Computed values

* TiSi (titanium monosilicide) in No. 62, N(i) migration, parallel to [010] (fastest direction), N2 pressure of 1 bar, dilute-solution approximation, ignoring compound precipitation: PBEsol + harmonic transition-state theory on rescaled r2SCAN geometries and vibrations (remark: not checked against measurements) log10 of the permeability in atoms/(m s) (100 °C) -1.1, log10 of the permeability in atoms/(m s) (400 °C) 7.4, log10 of the permeability in atoms/(m s) (800 °C) 11.4
* amorphous InGaZnO4 with 6.9 OH per nm², N atom (in C6H17N2OZr; bonded to 2 C and Zr, and to Ga of the surface) of the adsorbed product of the step O-Zr(NEtMe)3* + H2O → O-Zr(NEtMe)2(OH)* + HNEtMe (earlier: Zr(NEtMe)4 binds at O-H and loses NEtMe as HNEtMe), coverage 0.86 per nm²: PBEsol ΔSCF on r2SCAN+rVV10 geometries (remark: not checked against measurements; one small patch, and a learned potential made the glass; the surface is metastable, as it has a lower form; the product may have lower forms) core-level N 1s binding-energy shift (relative to N bonded to 2 C and Zr in gaseous Zr(NEtMe)4) 0.74 eV
* Cl adsorbed on clean Mo(110), coverage 7.2 nm⁻², removal of one surface atom as Mo(g), A = 0.84 nm² per surface cell: RPBE//r2SCAN+rVV10 (remark: not checked against measurements; an upper bound) removal energy (at the easiest site found, with any ligands taken from the surface) 6.22 eV
* 2H-aluminium nitride, N interstitial, charge -2, spin 1/2, about Cs symmetry, nucleus: Al with 4 N at 1.77 to 1.90 Å, 3.1 Å from the atom with the most spin: HSE (remark: this charge is never the stable one; the sign means little, as η is near 1) quadrupole coupling eQVzz/h of ²⁷Al -11.0 MHz, field-gradient asymmetry η 0.91
* clean Si0.25Ge0.75(001)-2×1, band of the symmetric Ge-H stretch of GeH3 bonded to Si (one mode per cell) at the reacting site after the step GeH4(g) → GeH3* + H* (at the two atoms of one dimer (bare Si and bare Si)), 2.5 nm² cell: GGA-PBEsol (remark: the product may have lower forms) mean length of the stretching bonds 1.538 Å
* H2O surface species on C54-TiSi2(131) with Si and Ti in the outermost layer (axis lengths a < b < c): rev-vdW-DF2 shortest bond from adsorbate O to surface Ti 2.17 Å, O-H bond length within the adsorbate 0.98 Å
* H-precovered InN(0001), reaction GaH(g) + H* → GaH2* (insertion in a surface bond) at a surface In atom, H adatoms at 0.75 per surface atom, 1.30 nm² cell: r2SCAN+rVV10 (remark: not checked against measurements) adsorption energy before reaction (negative if bound) -2.64 eV, reaction energy (from the separated reactants to the product) -1.70 eV
* a 3-atom Al cluster on bare β-Si3N4(0001), lowest flat-lying form: r2SCAN+rVV10 (remark: the surface is metastable, as it has a lower form) shortest Al-Al distance within the cluster 2.64 Å, shortest distance to a surface N atom 1.81 Å, net Bader charge on the cluster 4.07 e, net Hirshfeld spin moment on the cluster 0.8 μB, adhesion energy against the free cluster frozen in this shape (positive if bound) 10.43 eV
* gaseous TeO, name: tellurium monoxide: CCSD(T)//ωB97X-D3(BJ) adiabatic electron affinity 1.69 eV
* Pt at the symmetric [1-210] tilt grain boundary with (10-12) boundary plane in hcp Ru, solute replacing Ru at 2.9 Å from the GB plane, coverage of 1 atom per 0.69 nm²: r²SCAN (remark: this method missed its lab check) segregation energy from a substitutional site in bulk Ru (negative if bound) 0.00 eV
* 4H-carborundum in No. 186, Ru interstitial, 4H polytype, charge -2, atom: C with 4 Si at 1.74 to 2.02 Å and 1 Ru at 2.09 Å, 2.1 Å from the defect: r2SCAN ΔSCF (remark: such values missed their lab check) core-level C 1s binding-energy shift (relative to the same site in the perfect crystal) -1.06 eV, core-level C 1s binding-energy shift (relative to the mean over C's sites in the perfect crystal) -1.04 eV, initial-state part of the C 1s shift (relative to the same site in the perfect crystal) -0.73 eV, final-state (screening) part of the C 1s shift (relative to the same site in the perfect crystal) -0.33 eV
* oxygen vacancy in 1:4:1 amorphous In-Ga-Zn oxide (In:Ga:Zn cation ratio), simulation cell of 174 atoms, sample ID 4: DD-PBE0 + transition-state theory with r2SCAN prefactors (remark: a learned potential made the glass; not checked against measurements) activation energy of the defect's diffusivity (charge +2, 100 to 400 °C) 1.10 eV, log10 of the diffusivity's Arrhenius prefactor in cm²/s (charge +2, 100 to 400 °C) -1.2
* Si–O bond cleavage in Si(OH)3-OSi(OH)3 (a cluster model of SiO2) by H2SO4 in aqueous solution, associative route in 1 M pre-associated etchant with 3 extra explicit solvent waters: r2SCAN-D4/SMD//B3LYP-D4 (remark: this method missed its lab check) Gibbs energy barrier at 25 °C (largest rise from the reactants or any minimum reached first) 55.0 kJ/mol, log10 of the Eyring rate per bond in s⁻¹ (25 °C, 1 mol/L of preassociated etchant) 3.2
* PHCl⁻ formation by electron attachment to gas-phase PHCl2 with loss of a neutral chlorine atom: r2SCAN-D4//ωB97X-D3(BJ) (remark: not checked against measurements) thermochemical threshold energy at 0 K 1.98 eV
* SiO2 on Si0.75Ge0.25(110) strained to the silicon lattice, Si dangling bond (backed by three Si, a centre of the Pb family) near the interface, 0.7 Å into the Si0.75Ge0.25 from interface 2, total charge +1, reaction: Si-H + H in a bond of the channel → bare Si + H2: r2SCAN + harmonic transition-state theory (remark: one path at one site in one model; the H2 is bound to the site; only H's modes are counted; no tunnelling; the same calculation in HSE06 missed its lab check) kinetic isotope effect on the forward rate, hydrogen over deuterium (at 125 °C) 2.2, kinetic isotope effect on the forward rate, hydrogen over deuterium (at 400 °C) 1.7, kinetic isotope effect on the reverse rate, hydrogen over deuterium (at 125 °C) 2.2, kinetic isotope effect on the reverse rate, hydrogen over deuterium (at 400 °C) 1.9
* F adsorbed on clean Cu(111), coverage 1.5 nm⁻², A = 0.66 nm² per surface cell: r2SCAN+rVV10 (remark: from a provisional projection) mean ICOHP of the intact back bonds to Cu before the modification (surface Cu bonded to 1 F of the added atoms) -0.86 eV, mean ICOHP of the intact back bonds to Cu after the modification (surface Cu bonded to 1 F of the added atoms) -0.78 eV
* amorphous Ta2O5 surface bearing 4.7 OH groups per nm², reaction [C2H5O]* + Ru(tmm)(CO)3 → [C2H5O]Ru(tmm)(CO)2* + CO (Ru(tmm)(CO)3 = tricarbonyl(trimethylenemethane)ruthenium) at a full inhibitor layer of ethanol (bound by EtOH + OH* → C2H5O* + H2O; 4.7 per nm²), less one molecule per cell,, slab cell with a surface area of 1.27 nm²: r2SCAN+rVV10 (remark: an unconfirmed saddle; one patch of a glass that a learned potential made; the slab has a lower form) Bader charge of the reacting O atom at the transition state -1.18 e, Bader charge of the reacting Ru atom at the transition state 0.87 e, Bader charge of the reacting C atom at the transition state 1.19 e
* α-quartz silicon dioxide, Os-on-Si substitution, charge +1, spin 1/2, about C2 symmetry, nucleus: Si with 4 O at 1.59 to 1.67 Å, 3.15 Å from the atom with the most spin, mean of 2 alike: DD-PBE0 on HSE06 geometries net spin on the atom (in its Voronoi cell) 0.005 electrons
* organosilicate glass (SiCOH) with CH2 as a quarter of its bridges (modelled as Si32C16O48H32), one H2 molecule, at one cell's lowest site, centred 2.84 Å from the nearest atom of the undisturbed glass, closest contact H to H 2.79 Å: r2SCAN on r2SCAN+rVV10 geometries (remark: not checked against measurements; the glass is a bond-switching model) solution energy (from the free gas, negative if bound) -0.03 eV
* TaGe2 (tantalum digermanide) in No. 180, cell and coordinates from the r²SCAN meta-GGA: r2SCAN + SOC + Boltzmann transport with a constant mean free path (remark: the same calculation in r2SCAN missed its lab check) ordinary weak-field Hall coefficient at 295 K (negative if electron-like) (field along a) 4.38 ×10⁻¹⁰ m³/C, ordinary weak-field Hall coefficient at 295 K (negative if electron-like) (field along c) 3.72 ×10⁻¹⁰ m³/C, ordinary weak-field Hall coefficient at 295 K (negative if electron-like) (averaged over directions) 4.16 ×10⁻¹⁰ m³/C
* Au (gold) in No. 225, Se substituting for Au at an intrinsic stacking fault (ISF) on (111): PBEsol on rescaled r2SCAN geometries (VASP) (remark: not checked against measurements) segregation energy (on the site nearest the fault plane, negative if bound) -0.089 eV
* an O vacancy near the interface of amorphous Hf0.5Zr0.5O2 on amorphous SiO2, 3.1 Å into the amorphous SiO2 from interface 1, at a site bonded to 2 Si, Fermi level at the VBM of amorphous Hf0.5Zr0.5O2, against O2 molecules: r²SCAN (remark: one site in one model; not converged with the cell's size; not checked against measurements) formation energy (charge +2) 2.08 eV
* gaseous GeHF2Cl, name: chlorodifluorogermane: r2SCAN-D4//ωB97X-D3(BJ) (remark: this method's mean absolute error is over its lab check's limit) vertical ionization energy 12.35 eV
* dissociation of adsorbed WO2F2 into WOF2* and O* on Si-terminated t-WSi2(112) (tetragonal): harmonic transition-state theory on rev-vdW-DF2 (remark: this method missed its lab check on barriers; the surface itself rearranges) log10 of the backward rate constant in s⁻¹ (300 °C, per site at unit coverages) 9.1